Simulation summary

A Fe-for-Rh substitution (Fe_Rh) in Rh4CaP3 (space group P4/mmm, tetragonal) (1 out of 16) was studied in r2SCAN meta-GGA, where its substitution energy equals 1.06 eV.